Calculated properties

Formula & Symmetry & Method & Absolute difference between majority- and minority-spin VBM energies [eV] & Width of the fully spin-polarized energy window above the CBM [eV] \\
\hline
NiRe2O8 & C2/m & r²SCAN+U+rVV10 & 0.17 & 0.16 \\
rubidium uranium neptunium selenide (Rb2UNpSe6) & Fm-3m & r²SCAN+rVV10 & 0.15 & 0.20 \\
At6 Cs2 Gd1 Na1 & Fm-3m & r²SCAN+rVV10 & 0.01 & 0.70 \\
barium copper titanium fluoride (Ba2CuTi2F14) & C2/c & r²SCAN+U & 0.01 & 0.44 \\